DFT results

| Formula | Space group | Case | Theory | Remark | Calculated electronic band gap [eV] |
|---|---|---|---|---|---|
| AuInSb(112̄0) surface | P3m1 | thickness t = 10.1 Å | hybrid DFT (HSE06) | - | 0.0 |
| MoPt(101) surface | P4/mmm | thickness t = 6.8 Å | LDA (VWN) | - | 0.0 |
| Te₂Se | P6₃mc | isolated sheet, 2L | PBEsol+D3(BJ)+SOC | doubtful: the gap is so narrow that the bands may be crossed or inverted | 0.1 |
| LaRuSi₂(010) surface | P2₁/m | thickness t = 8.2 Å | DFT (r2SCAN) | - | 0.0 |